1. the gas-phase reaction Si(nPr)Cl3 + H2O → Si(nPr)Cl2(OH) + HCl: ωB97M(2)//PBE0-D3(BJ) (remark: not checked against measurements; the barrier from the reactants' complex may be much higher) one-step activation enthalpy at 298 K relative to the separated reactants 79.2 kJ/mol
2. MoCl5 adsorbed on hydroxylated monoclinic ZrO2(-111), with 4.5 bridging OH per nm², coverage 0.75 per nm², intact: r²SCAN+rVV10 (remark: a bond of the surface opens) energy cost of deforming the surface to its adsorbed geometry 3.33 eV, deformation energy of the adsorbate 1.60 eV, E_int between the deformed adsorbate and surface -8.21 eV, nonlocal correlation contribution to the adsorption energy (dispersion) -0.65 eV, ΔZPE_ads 0.03 eV, highest harmonic ν̃ of the adsorbate 400 cm-1
3. substitutional F on the O site in amorphous In-Ga-O (In:Ga = 1:5), at an O site originally bonded to Ga at 1.83 Å, Ga at 1.85 Å, In at 2.13 Å, Fermi level at the conduction band minimum, against ½F2 and ½O2: HISS (remark: a learned potential made the glass; not checked against measurements; one site in one model; the ion has left its site, so it's more like an interstitial near a neutral vacancy) charged-state formation energy (q = -1) 0.65 eV
4. CH3CH(CH2)NC(CH2)NC(CH3)CH3(ads) → CH3CH(CH2)NC(CH2)N(ads) + CH3CCH3(ads) on mixed-terminated (Ni/Si) NiSi(111): RPBE//rev-vdW-DF2 (remark: not checked against measurements; the surface itself rearranges) reaction energy with each species adsorbed separately -0.36 eV
5. H-terminated Si(111) with one H per top-layer Si atom, etch step (*Si)SiH3 → *SiH + SiH2(g) (SiH2 leaving), 1.15 nm² cell: rev-vdW-DF2//r²SCAN+rVV10 (remark: r2SCAN+rVV10 missed its lab check on desorption; a structure isn't fully relaxed) ΔE to the separated products 2.77 eV
6. Rh2Si (Pnma), (111) surface, outer planes as cut: Rh/Rh/Si/Si at depths of 0.0/0.2/0.8/1.0 Å, axes: 5.5 × 3.9 × 7.4 Å: rev-vdW-DF2 (remark: not checked against measurements) workfunction 4.64 eV
7. ZrO2:Sr (Pca2₁, 3.12% cation-site substitution, 1.56% of O sites vacant for charge balance), (001) film at -2% biaxial strain, one quasi-random Zr31SrO63 cell, uniform polarization reversal with oxygen crossing the cation planes, through Pbcm: r²SCAN+rVV10 mean displacement of the anion sublattice relative to the cation sublattice 0.674 angstrom, path-averaged effective charge of an anion -1.96 e
8. beta-Si3N4, (C_Si + C_Si) complex, charge +1, spin 1/2, about Cs symmetry, nucleus: C with 3 N at 1.36 to 1.40 Å, part of the defect, 2.67 Å from the atom with the most spin: PBEsol on HSE06 geometries isotropic ¹³C hyperfine coupling constant 0.11 MHz, dipolar part of the ¹³C hyperfine interaction, (A∥ − A_iso)/2 0.64 MHz, integrated spin magnetization in the atom's Voronoi volume -0.001 electrons
9. gaseous GaCl(NMe3)⁺, doublet, cation of: chloro(trimethylamine)gallium: ωB97X-D3(BJ) Ga partial atomic charge (Hirshfeld) 0.57 e, Cl partial atomic charge (Hirshfeld) -0.11 e, Hirshfeld charge on the trimethylamine ligand 0.54 e, Hirshfeld spin on Ga 0.70, Hirshfeld spin on Cl 0.14, Hirshfeld spin population on the trimethylamine ligand 0.17
10. amorphous phase of Al2O3, one Ar atom, at one cell's lowest site, centred 2.37 Å from the nearest atom of the undisturbed glass, closest contact Ar to Al 2.71 Å: r²SCAN on r²SCAN+rVV10 geometries (remark: not checked against measurements; a learned potential made the glass) gas insertion energy E_ins (w.r.t. the free gas, negative for binding) 1.05 eV
11. anatase TiO2 (I41/amd), Pb on Ti's site: DD-RSH-CAM (remark: this charge state isn't settled) distance between Pb and its nearest neighbor O in the +4 charge state 2.01 angstrom, lead displacement from the lattice site in the +4 charge state 0.20 angstrom, distance between Pb and its nearest neighbor O in the +3 charge state 2.01 angstrom, lead displacement from the lattice site in the +3 charge state 0.13 angstrom, distance between Pb and its nearest neighbor O in the +1 charge state 2.07 angstrom, lead displacement from the lattice site in the +1 charge state 0.00 angstrom
12. S-for-Si substitution at the (011) twin interface in TiSi2 with the C54 structure, substituting for Si 1.1 Å from the boundary plane, one solute atom per 1.13 nm², with a the shortest axis and c the longest: r2SCAN meta-GGA (remark: not checked against measurements) E_seg relative to a substitutional site in bulk TiSi2 (negative if bound) 0.20 eV
13. pristine W(110), reaction HfCp(NMe2)3 → C11H22HfN3* + H* (by C-H scission; HfCp(NMe2)3 = (cyclopentadienyl)tris(dimethylamido)hafnium) at a full inhibitor layer of trimethoxy(propyl)silane (bound by Si(nPr)(OMe)3 → SiC5H13O2* + CH2O* + ½ H2; 2.0 per nm²), 1.48 nm² cell: optB88-vdW//r²SCAN+rVV10 (remark: not checked against measurements; a product has no bond to the surface, and might desorb; the inhibitors move aside, over an unknown barrier) ΔE, separated reactants → adsorbed products -0.17 eV
14. Hf0.5Zr0.5O2:Ga (Pca2₁, 18.8% cation-site substitution, 4.69% of O sites vacant for charge balance), stress-free, one quasi-random Hf13Zr13Ga6O61 cell, uniform polarization reversal through the tetragonal structure: HSE06 on r²SCAN+rVV10 geometries (remark: not checked against measurements; the tetragonal structure is distorted; the reversed state isn't stable) Eb to reach the tetragonal phase 7.3 meV per formula unit
15. low-density amorphous InGaZnO4 (5.53 g/cm³), O atom (bonded to 2 In and 1 Ga; 3.88 Å from the defect) at interstitial H (charge -1; as H on metal; nearest metals Zn at 1.7 Å, Zn at 1.7 Å, Ga at 3.3 Å, Zn at 3.5 Å and In at 3.7 Å): r2SCAN meta-GGA (remark: not checked against measurements; a learned potential made the glass; usually not the lowest form at this charge; without the cell's charged background, about 0.2 eV higher per unit of positive charge; with the core hole its sign may differ) initial-state O 1s core-level shift (CLS) from the mean O binding energy in the defect-free film -0.25 eV, O 1s binding energy shift without final-state effects, relative to the same atom in the absence of the defect -0.20 eV
16. amorphous In-Zn oxide (In:Zn = 5:1), In atom (bonded to 5 O; 3.80 Å from the defect) at an O vacancy holding two H (charge +2; as one H on metal and a hydroxyl; the missing O was bonded to 4 In and 1 Zn; nearest metals Zn at 2.0 Å, In at 2.3 Å, In at 2.6 Å, In at 2.7 Å and In at 2.8 Å): r2SCAN meta-GGA (remark: such values missed their lab check, which had only other elements; a learned potential made the glass) QCC C_Q for In-115 -274 MHz, EFG tensor asymmetry 0.89
17. hydrogen-terminated germanium (111) surface with one H on each topmost atom, recoil ejection of GeH from the surface, kick along the outward normal to the group GeH as a whole, which has 3 Ge-Ge bonds to the surface and whose Ge lies 1.55 Å below the highest atom, 1.25 nm² cell at 0 K, one trajectory after a recoil of 7.214 eV: r²SCAN molecular dynamics magnetization integrated over the atomic spheres of the GeH at 13.56 fs 0.00 Bohr magnetons, magnetization integrated over the atomic spheres of the GeH at 26.65 fs 0.00 Bohr magnetons, magnetization integrated over the atomic spheres of the GeH at 42.05 fs 0.00 Bohr magnetons, magnetization integrated over the atomic spheres of the GeH at 63.59 fs 0.17 Bohr magnetons, magnetization integrated over the atomic spheres of the GeH at 92.33 fs 0.22 Bohr magnetons, magnetization integrated over the atomic spheres of the GeH at 129.98 fs 0.34 Bohr magnetons
18. AlIr (Pm-3m, No. 221), one N atom captured by the Ir monovacancy, N next to 4 Al and 1 Ir: r2SCAN meta-GGA (remark: the real crystal is probably full of vacancies, unlike this ideal one) N LVM energy (lowest of 3 modes, fixed host) 69 meV, intermediate ħω of the three localized N modes in a rigid host lattice 72 meV, highest vibrational mode energy ħω of N (host atoms fixed) 72 meV
19. gas-phase reaction AuMe3(OH2) → AuMe3 + H2O: a collision-limit estimate on r²SCAN-D4//PBE0-D3(BJ) (remark: not checked against measurements) maximum possible log10 k∞ at 200 °C, k∞ in s⁻¹ 9.9, maximum possible log10 k∞ at 300 °C, k∞ in s⁻¹ 11.1, maximum possible log10 k∞ at 400 °C, k∞ in s⁻¹ 11.9
20. aqueous oxidation of the Ge-H bond of GeH(GeH3)2-H (a cluster model of germanium) by H2O2 with F⁻, 3 further explicit waters, etchant at 1 mol/L, its parts already together, one-step oxidation: B3LYP-D4/C-PCM (remark: this method missed its lab check; B3LYP-D4 and ωB97M-V disagree, so the saddle may be misplaced; ωB97M-V's barriers for Ge and SiGe are far above those from measured etch rates) increase in Gibbs energy at 25 °C across the pair of points setting the barrier in ωB97M-V 118.0 kJ/mol
21. polar orthorhombic (Pca21) Hf0.5Zr0.5O2 with Sc on 6.25% of the cation sites and compensating vacancies on 1.56% of the O sites, stress-free, one quasi-random Hf15Zr15Sc2O63 cell, single domain, axis 1 the long one and 3 along the polarization as counted from fluorite: DFT-LDA (remark: not checked against measurements) elastic modulus C11 400 GPa, elastic modulus C22 397 GPa, elastic modulus C33 390 GPa, elastic modulus C23 137 GPa, elastic modulus C13 132 GPa, elastic modulus C12 166 GPa
22. Hf2Be17 (R-3m), r2SCAN structure: DFT (PBEsol) ρ₀λ product along a (constant mean free path approximation) 18.2 ×10⁻¹⁶ Ω m², (ρ₀λ)_c, constant mean free path 18.2 ×10⁻¹⁶ Ω m², ρ0λ from the directionally averaged conductivity in the constant-mean-free-path approximation 18.2 ×10⁻¹⁶ Ω m²
23. SrAg2 (Imma), r2SCAN structure, axes a < b < c: r²SCAN with spin–orbit coupling + Boltzmann transport with a constant relaxation time (remark: the same calculation in r2SCAN missed its lab check on Hall coefficients for a constant mean free path) low-field Hall coefficient R0 for H ∥ a at T = 295 K -4.58 ×10⁻¹⁰ m³/C, ordinary low-field Hall coefficient RH for B ∥ b at 295 K (negative for electrons) -2.74 ×10⁻¹⁰ m³/C, 295 K low-field ordinary Hall coefficient (B along c, electrons negative, holes positive) -1.79 ×10⁻¹⁰ m³/C, orientationally averaged weak-field ordinary Hall coefficient at 295 K -3.04 ×10⁻¹⁰ m³/C
24. amorphous phase of Si2N2O, one Ne atom, at one cell's bottleneck, in a ring of 6 Si, 5 N and 1 O atoms, centred 1.92 Å from the nearest atom of the undisturbed glass, closest contact Ne to O 2.19 Å: r²SCAN on r²SCAN+rVV10 geometries (remark: not checked against measurements; a learned potential made the glass) Ea for permeation (highest transition state on the easiest route through the glass vs. the free gas) 1.49 eV, diffusion energy barrier ΔE_diff (top of the easiest pathway through the glass, with the lowest-energy site as zero) 1.57 eV
25. pristine Mo(110), reaction [C4H7O]* + HfCl4 → Cl* + [C4H7O]HfCl3* at a full inhibitor layer of butanal (bound by butanal → C4H7O* + ½ H2; 5.9 per nm²), less one molecule per cell,, 1.54 nm² cell: optB88-vdW//r²SCAN+rVV10 (remark: not checked against measurements; an inhibitor lifts off the surface, over an unknown barrier; an unconfirmed saddle; includes a rearrangement of the surface; the top may be a constrained point on the way into the layer) transition-state energy referenced to the reactants at infinite separation 0.06 eV, activation energy from the adsorbed state 0.61 eV
26. amorphous HfO2 with 6.7 OH per nm², after adsorbing 5.0 HCl per nm², 1.20 nm² cell: r²SCAN+rVV10 (remark: a rebuilt layer, which a real surface needn't reach; one patch of a glass that a learned potential made) mean Bader charge per added chlorine atom bonded to 1 Hf -0.71 e, mean Cl-Hf bond length for added chlorine bonded to 1 Hf 2.710 angstrom
27. second transition state in the aqueous cleavage of the In-O bond of In(OH)2(H2O)-OZn(OH)(H2O)2 (a cluster model of an oxide of In, Ga, Zn or Sn, such as IGZO or ITO) by H3PO4, 3 further explicit waters, etchant at 1 mol/L, a path on which the metal first binds the new group; at this point: H transfer: ωB97M-V/SMD//B3LYP-D4 In–O(leaving group) Wiberg bond index 0.28, partial charge on the central In from IAO population analysis 1.57 e, IAO-derived partial atomic charge on the O being displaced -0.85 e
28. Al2/Ag(111), lowest form found, unreacted with the surface: RPBE (remark: the same calculation in r2SCAN+rVV10 missed its lab check) average adatom–adatom binding energy per atom of the cluster, isolated-adatom reference (positive = attractive) 0.32 eV, binding energy of one atom to the rest of the adsorbed cluster, relative to an isolated adatom (positive if bound) 0.64 eV, E_f/atom, referenced to the bulk metal 0.81 eV, binding energy per atom relative to free atoms (positive = bound) 2.35 eV
29. atomic Cl adsorbed on Ru(0001): RPBE//rev-vdW-DF2 (remark: the same calculation in rev-vdW-DF2 missed its lab check on binding energies) Gibbs adsorption energy within the harmonic approximation at 200 °C and 10 Pa -2.38 eV, Gibbs adsorption energy within the harmonic approximation at 300 °C and 10 Pa -2.17 eV, Gibbs adsorption energy within the harmonic approximation at 400 °C and 10 Pa -1.96 eV
30. amorphous HfO2 between TiN(001) electrodes with 5.2 more O per nm², mean line of the regular N atoms inside the electrode in a stack: r²SCAN ΔSCF (remark: one small model of the interface; the stack has a lower, rebuilt form) N 1s CEBE (zero at EF, scale calibrated to one measured line) 397.29 eV
31. gas-phase dissociative electron attachment e⁻ + PPhCl2 → PPhCl + Cl⁻: B2GP-PLYP-D3(BJ)//ωB97X-D3(BJ) (remark: not checked against measurements) thermochemical reaction threshold ΔE(0 K) -0.22 eV
32. the gas-phase dissociative electron attachment e⁻ + TaCl4I → TaCl3I + Cl⁻: CCSD(T)//ωB97X-D3(BJ) (remark: not checked against measurements) thermochemical reaction threshold ΔE(0 K) 0.02 eV